Calculated properties

With r2SCAN with HSE06 band edges, we obtain for Pᵢ in ferroelectric orthorhombic HfO₂ (remark: a lower state may be missing; the guest may have taken a host atom's site; the host's gap may be too narrow) a transition level above valence band (-1/-3) of 4.02 eV and a transition level below conduction band (-1/-3) of 2.06 eV.
With HSE06 on r2SCAN+rVV10 geometries, we obtain for Pca2₁ HfO₂ with 6.25% La on cation sites, compensated by vacancies on 1.56% of O sites ((111) thin film under +3% biaxial strain, one quasirandom Hf₃₀La₂O₆₃ supercell) (remark: not checked against measurements) a calculated band gap (counting any defect levels) of 5.1 eV.
Calculations on an O vacancy with added F (charge +1; 2.8 Å into the amorphous In3GaZn2O8 from the interface; nearest its centre are F at 0.0 Å, In at 2.1 Å and Ga at 2.2 Å) in a stack of amorphous HfO2 on amorphous In3GaZn2O8 with PBEsol on HSE06 geometries (remark: atoms' shifts narrowly missed their lab check; one small model of the interface) yield an initial-state O 1s binding-energy shift caused by the defect (one atom 3.6 Å from the defect's centre) of 0.30 eV and an initial-state Ga 2p binding-energy shift caused by the defect (one atom 3.6 Å from the defect's centre) of 0.31 eV.
Calculations on a C atom (in C4H12NSi; bonded to 3 H and C; one of 2 alike) of reacted SiH2(NEt2)2 (split into C4H12NSi (on Si) and C4H10N (on Si)) on clean Si(100)-p(2×2) surface with asymmetric dimers (θ = 0.42 nm⁻²) with PBEsol ΔSCF on r2SCAN+rVV10 geometries (remark: its lab check passed, but had no case like this; other products may be lower) yield a core-level C 1s binding energy (from the vacuum level of the adsorbate-free surface, calibrated to one measured line) of 290.12 eV.
Calculations on the dissociation of adsorbed TaBr into adsorbed Ta and Br on the Al-terminated Al₃Ta(110) surface precovered with 2.9 I per nm² (slab area 1.4 × 10⁻¹⁴ cm² per cell) with rev-vdW-DF2 (remark: this method missed its lab check on clean surfaces' barriers) yield an energy of the transition state less that on the clean surface, both relative to the gas of -1.06 eV.
With r2SCAN with HSE06 band edges, we obtain for Ce on Al's site in Al7BN8 (Cm) (an ordered alloy, on the 4b site with 4 N neighbours at a mean 1.90 Å) (remark: not checked against measurements) a zero phonon line (hole capture at charge 0) of 3.05 eV, a relaxation energy (hole capture at charge 0) of 0.86 eV, a mean phonon energy (hole capture at charge 0) of 65 meV, a classical barrier to nonradiative capture (hole capture at charge 0) of 1.38 eV and an emission width at 300 K (hole capture at charge 0) of 0.61 eV.
With ωB97M-V/SMD//B3LYP-D4, we obtain for In-As cleavage by aqueous acetic acid in an In(OH)₂(H₂O)-AsH₂ cluster representing InAs (3 added explicit waters, c(etchant) = 1 mol/L, via initial addition of the new group to the metal) (remark: this method missed its lab check; the metal has fewer neighbors than in many solids, so may react far more easily than its film; the metal may hold too few waters; ωB97M-V's barriers on metals are below measured ones) a gas-phase electronic part of the Gibbs energy barrier at 25 °C of 152.8 kJ/mol, a continuum solvation part of the Gibbs energy barrier at 25 °C of -33.1 kJ/mol, a zero-point part of the Gibbs energy barrier at 25 °C of -16.2 kJ/mol, a thermal enthalpy part of the Gibbs energy barrier at 25 °C of -1.0 kJ/mol and an entropic (-TΔS) part of the Gibbs energy barrier at 25 °C of 1.7 kJ/mol.
Calculations on an ordered monolayer of the amine C10H6F17N (R-NH2 → RNH2*, R = 1H,1H,2H,2H-perfluorodecyl) on clean RuAl(110) surface with BEEF-vdW on rev-vdW-DF2 geometries (remark: not checked against measurements; r2SCAN+rVV10's magnetism here may be an artefact; a small difference, which magnifies errors) yield a reaction energy per added molecule (on going from 2.28 to 2.66 per nm², negative if favourable) of -1.5 eV and a reaction energy per added molecule (on going from 2.66 to 3.19 per nm², negative if favourable) of -1.1 eV.
With LAK on r2SCAN geometries, we obtain for Cd-substituted GaP (F-43m, 1.56% Cd occupancy on the Ga site, 3.9×10²⁰ cm⁻³) (periodically doped with neutral impurities, r2SCAN cell parameters from before doping, excluding SOC) (remark: the same calculation in HSE06 missed its lab check) a calculated change in the band gap on doping (between the host-like band edges) of -0.067 eV.
Calculations on an O vacancy holding one H in amorphous Sn-Zn oxide (Sn:Zn = 2:1) (6 potential electron traps sampled, Fermi level at the conduction band bottom) with DD-PBE0 (remark: a learned potential made the glass; not checked against measurements) yield a share of sites whose stable charge is +1 of 100 %.
Calculations on an O atom (bonded to 1 In and 3 Zn; to 1 In and 2 Zn without the defect; 3.12 Å from the defect) at an O vacancy (charge 0; the missing O was bonded to 1 In and 3 Zn; nearest metals Zn at 1.7 Å, In at 1.8 Å, Zn at 2.1 Å, Zn at 2.2 Å and Zn at 3.2 Å) in amorphous In-Zn mixed oxide with a molar In-to-Zn ratio of 1:5 with LAK on r2SCAN geometries (remark: such values missed their lab check; a learned potential made the glass; includes a lasting rearrangement of the glass) yield a quadrupole coupling C_Q of ¹⁷O of 3.76 MHz.
Calculations on the breaking of the silicon-silicon bond in Si(SiH₃)₂(OH)-SiH₃ (a molecular model of silicon) by the OH⁻ ion in water (with 2 extra explicit water molecules and 1 M etchant, via an associative route) with ωB97M-V/SMD//B3LYP-D4 (remark: this method missed its lab check; the change with temperature is unreliable) yield a Gibbs energy barrier at 80 °C (largest rise from the reactants or any minimum reached first) of 56.3 kJ/mol and a log10 of the Eyring rate per bond in s⁻¹ (80 °C, 1 mol/L of etchant) of 4.5.
Calculations on a nearest-neighbor F_S–O_S pair in 2H-MoS₂ (2H polytype, at the measured lattice, charge -1, Cs symmetry, local vibrational mode: the highest of 4) with r2SCAN yield a share of the mode's kinetic energy (on the defect's O) of 0.76, a share of the mode's kinetic energy (on a Mo 1.99 Å from the defect's O) of 0.10, a share of the mode's kinetic energy (on a Mo 2.07 Å from the defect's O) of 0.03, a share of the mode's kinetic energy (on a Mo 2.06 Å from the defect's O) of 0.03 and an angle of the motion from the c axis (for the defect's O) of 19 degrees.
With LAK on r2SCAN geometries, we obtain for an H atom (of a hydroxyl; nearest O at 1.027 and 1.44 Å; its O has In at 2.11 Å (which has 5 O), In at 2.25 Å (4 O), In at 2.46 Å (5 O)) at interstitial H (charge -1; as a hydroxyl; nearest metals In at 2.5 Å, In at 2.7 Å, In at 2.8 Å, In at 2.9 Å and In at 2.9 Å) in amorphous In2O3 (remark: such values missed their lab check, which had only other elements; a learned potential made the glass; it may ionize in a larger cell; metals trap two of the electrons, and in HSE06 such forms are almost never as stable as charge +1; includes a lasting rearrangement of the glass) a quadrupole coupling C_Q of ²H of 0.134 MHz and a field-gradient asymmetry η of 0.08.
With HISS, we obtain for Si on Ga's site next to a vacancy of In in InGaZnO4 (P2/m) (with its cations ordered, on the In site with 6 O neighbours at a mean 2.19 Å, net spin 2 μB at charge +2 and 1 μB at charge +1) (remark: the same atoms are lower as another defect; such values missed their lab check) a relaxation energy (charge +2, from the geometry of charge +1) of 1.28 eV, a Huang Rhys factor (charge +2, from the geometry of charge +1) of 40, an effective phonon energy (charge +2, along the +2/+1 configuration coordinate) of 28 meV, a relaxation energy (charge +1, from the geometry of charge +2) of 1.37 eV, a Huang Rhys factor (charge +1, from the geometry of charge +2) of 38 and an effective phonon energy (charge +1, along the +2/+1 configuration coordinate) of 33 meV.
Calculations on a C atom (in C8H26HfN4; bonded to 3 H and N; C-N 1.45 Å; one of 7 alike) of reacted Hf(NMe2)4 (turned into C8H26HfN4 (with H2 from the slab, on O)) on amorphous Ta₂O₅ with 4.7 OH groups/nm² (θ = 0.79 nm⁻²) with HSE06 ΔSCF on r2SCAN+rVV10 geometries (remark: not checked against measurements; one small patch, and a learned potential made the glass; the surface is metastable, as it has a lower form; other products may be lower) yield a core-level C 1s binding-energy shift (relative to C bonded to 3 H and N in gaseous Hf(NMe2)4, a mean over 8 such atoms) of -0.06 eV.
Calculations on an O atom (bonded to 4 In; 3.21 Å from the defect) at an O vacancy (charge 0; the missing O was bonded to 4 In; nearest metals In at 1.9 Å, In at 2.3 Å, In at 2.6 Å, In at 2.6 Å and In at 2.8 Å) in amorphous In-Ga-Zn oxide (In:Ga:Zn = 3:1:1) with r2SCAN (remark: such values missed their lab check; a learned potential made the glass; it may ionize in a larger cell) yield a quadrupole coupling C_Q of ¹⁷O of 3.14 MHz and a field-gradient asymmetry η of 0.56.
With PBEsol ΔSCF on r2SCAN+rVV10 geometries, we obtain for a surface Si atom (bonded to 3 N, and to C of the adsorbate; 0.2 Å below the adsorbate-free surface's top heavy atom) beside reacted SiMe2(NMe2)2 (split into C6H17N2Si (on N and Si) and H (on N)) on pristine (0001) facet of β-phase Si₃N₄ (θ = 0.67 nm⁻²) (remark: its lab check passed, but had no case like this; the surface is metastable, as it has a lower form; other products may be lower) a core-level Si 2p3/2 binding energy (from the vacuum level of the adsorbate-free surface, calibrated to one measured line) of 106.12 eV and a core-level Si 2p3/2 binding-energy shift (relative to the substrate's own line) of -0.60 eV.
With HISS, we obtain for the O interstitial near the amorphous HfO₂/monolayer MoS₂ interface (at a depth of 3.7 Å in amorphous HfO₂ from interface 2, bonded to 1 Hf + 1 O for q = +1 and to 3 Hf for q = -2) (remark: one site in one model; a metastable level in HSE06; the defect moves or rebonds away from this site; not converged with the cell's size; its depth differs with its charge; the same calculation in HSE06 missed its lab check) a transition level above valence band of monolayer MoS2 (0/-1) of 2.10 eV.
Calculations on the reaction O-Zr(NEtMe)3* + N2H4 → O-Zr(NEtMe)2(NHNH2)* + HNEtMe (co-reactant's ligand exchange; following O-H* + Zr(NEtMe)4 → O-Zr(NEtMe)3* + HNEtMe; the grafted Zr is bonded to one O and one OH of the surface) on α-cristobalite SiO2(101) with 4.9 single silanols per nm² (1.63 nm² cell) with rev-vdW-DF2//r2SCAN+rVV10 (remark: not checked against measurements; includes a rearrangement after desorption; other bonds change too) yield a desorption energy of the gaseous product of -0.02 eV.
Calculations on a nearest-neighbor F_O–Hᵢ pair in cubic O₃Sc₂ (Ia-3) (charge 0, C1 symmetry, local vibrational mode: the 2nd highest of 3) with r2SCAN yield an isotope shift of the harmonic wavenumber (D in place of the defect's H) of -348.8 cm-1 and a harmonic H/D wavenumber ratio (D in place of the defect's H) of 1.388.
With r2SCAN, we obtain for interstitial H at the coincidence interface of Al-terminated θ-CuAl2(001) with Ti(0001) (1 solute per 1.08 nm², 3:15 surface unit cell match, twist angle 15°, Ti strain 0.1% and -3.6%) (remark: this method missed its lab check; an idealized interface, with no sites tried inside the Ti; the partner has distorted; the host has moments that may be an artifact; the interface was relaxed in a higher electronic state; the conductor would break within itself first; the fracture surfaces are metastable) a Rice-Wang change in the work of separation per solute atom (negative if embrittling) (solute on the CuAl2 fracture surface) of 0.48 eV.
With PBEsol with a finer k-mesh on r2SCAN+rVV10 geometries, we obtain for a wurtzite-phase Zn₀.₆₇Mg₀.₃₃O (0001) layer between two grounded Ir-terminated IrAl (001) contacts (thickness 8 cation layers, zigzag-chain ordering of the minority cation, IrAl in the CsCl structure strained to the film's in-plane lattice, single domain, abrupt interfaces) (remark: the same calculation in HSE06 missed its lab check; the electrode is strained by up to 6.2%; a band edge is near the Fermi level in r2SCAN+rVV10, so carriers may spill into the film) an electron barrier (interface that the polarization points away from) of -0.27 eV, an electron barrier (interface that the polarization points toward) of 0.47 eV, a hole barrier (interface that the polarization points away from) of 1.88 eV and a hole barrier (interface that the polarization points toward) of 1.14 eV.
Calculations on a short-circuited Mo(110)/wurtzite Al₀.₆₇Sc₀.₃₃N(0001)/Mo(110) capacitor (8 cation planes thick, ordered alloy with zigzag chains of the rarer cation, bcc Mo strained to fit the film, abrupt single-domain model, with Hf in place of all the outermost cations at its top interface, polarized away from the top interface) with r2SCAN+rVV10 (remark: not checked against measurements) yield an out-of-plane zero-field polarization of the structure in the film's middle (counted from the layered hexagonal structure) of 109.2 μC/cm², an electric displacement field in the film's middle of 110.6 μC/cm², an out-of-plane strain in the film's middle (relative to the bulk at the same in-plane lattice) of 0.5 % and a mean out-of-plane polar cation-anion offset in the bulk of 0.50 Å.
With r2SCAN, we obtain for a Zn atom (bonded to 4 O; 3.88 Å from the defect) at an O vacancy holding one H (charge -1; as H on metal; the missing O was bonded to 3 In and 1 Ga; nearest metals Ga at 1.8 Å, In at 2.2 Å, In at 2.4 Å, In at 2.5 Å and Ga at 3.4 Å) in amorphous InGaZnO_x (In/Ga/Zn molar ratio 2/1/2) (remark: not checked against measurements; a learned potential made the glass; it may ionize in a larger cell; metals trap two of the electrons, and in HSE06 such forms are almost never as stable as charge +1; without the cell's charged background, about 0.2 eV higher per unit of positive charge; with the core hole its sign may differ) an initial-state Zn 1s binding-energy shift (relative to its element's mean in the defect-free film) of 0.24 eV and an initial-state Zn 1s binding-energy shift (relative to the same atom without the defect) of -0.10 eV.
Calculations on Co_Ti in tetragonal O₃SrTi (I4/mcm) (charge -1, spin 2, about C1 symmetry, nucleus: Co with 6 O at 1.85 to 2.03 Å, part of the defect and with the most spin) with PBEsol on HSE06 geometries (remark: not checked against measurements; the ground state is unsure; some of the distortion may be the host's own) yield a quadrupole coupling eQVzz/h of ⁵⁹Co of 136 MHz.
Calculations on an extra S atom in amorphous Ti37Al27C36 (in one cell, at the highest saddle of the easiest endless path, with nearby atoms Al 2.39, Al 2.41, Ti 2.45, Ti 2.45, Ti 2.55, Al 2.74 Å away) with r2SCAN (remark: a learned potential made the glass) yield a Bader charge of S of -1.72 e, a rough partial volume of S of 19.0 Å³ and a largest displacement of a host atom (one of Al) of 2.21 Å.
Calculations on Mn_Sc in ordered Sc₀.₁₂₅Al₀.₈₇₅N (Cm) (ordered alloy, elemental reference states for all atomic chemical potentials) with HSE06 (remark: a hybrid suits this metal reservoir poorly; not checked against measurements) yield a formation energy with Fermi level in mid gap of 2.69 eV, a most stable charge with Fermi level in mid gap of -1 e, a formation energy with Fermi level at valence band top (charge +2) of 0.18 eV, a formation energy with Fermi level at valence band top (charge +1) of 1.24 eV, a formation energy with Fermi level at valence band top (charge 0) of 2.87 eV and a formation energy with Fermi level at valence band top (charge -1) of 5.37 eV.
Calculations on beryllium impurity atoms dissolved in Os (P6₃/mmc) with optB86b-vdW on r2SCAN geometries (remark: the same calculation in r2SCAN missed its lab check on differences between solutes) yield an equilibrium activation energy of diffusion by vacancies, from its most stable site of 5.35 eV.
With HISS, we obtain for a Si dangling bond (backed by three O) with added S near the interface of SiO2 on Si0.75Ge0.25(001) strained to Si (3.6 Å deep in a-SiO₂, measured from interface 2) (remark: one site in one model; a lower structure may be missing; the same calculation in HSE06 missed its lab check) a transition level above valence band of Si0.75Ge0.25 (0/-1) of 0.29 eV.
Calculations on the reaction Ni(CH2CHCH2)(Cp)* → Ni(Cp)* + CH2CHCH2* on Ni-terminated δ-Ni2Si(100) (axes b < a < c) precovered with 3.8 Cl per nm² (slab area 1.05 × 10⁻¹⁴ cm² per cell) with harmonic transition-state theory on rev-vdW-DF2 (remark: this method missed its lab check on clean surfaces' barriers; the layer rearranges into a higher form than its reference, and a lower one may exist; the barrier may be too high, as the path starts above the reactants' lowest state; may be too fast, as any rise to the separated fragments isn't counted) yield a log10 of the forward rate constant in s⁻¹ (200 °C) of 8.1, a log10 of the forward rate constant in s⁻¹ (300 °C) of 9.1 and a log10 of the forward rate constant in s⁻¹ (400 °C) of 9.7.
Calculations on the aqueous cleavage of the Si-N bond of SiF3-N(CH3)2 (a cluster model of SiCN) by water (3 further explicit waters, in pure water, associative path) with DLPNO-CCSD(T)/CBS//B3LYP-D4 plus ωB97M-V/SMD solvation (remark: this method missed its lab check; the change with temperature is unreliable; ωB97M-V's Si-N barriers are far below those from measured etch rates) yield a log10 of the Eyring rate per bond in s⁻¹ (80 °C, in pure water) of 5.2 and a log10 of the Eyring rate per bond in s⁻¹ (160 °C, in pure water) of 5.1.